{"formula": "InSb3F18", "sg": "P-3c1", "xc": "HSE06 hybrid DFT", "theoretical band gap [eV]": 6.2}